Simulation summary

infinite-layer GdNiO2, at 4 GPa | HSE | calculated band gap 0.00 eV
SrPbZn2O2S2 (P3m1), +1.2% uniaxial strain along [11-20] | DD-r2SCANH | calculated band gap 3.73 eV
CoPt3Al12 intermetallic (P4/mmm), -2.25% biaxial strain in the (001) plane, other dimensions held | MS1 | calculated band gap 0.00 eV
barium niobium sulfide (BaNbS3) (Pm-3m) | PBEsol+DMFT | calculated band gap 0.00 eV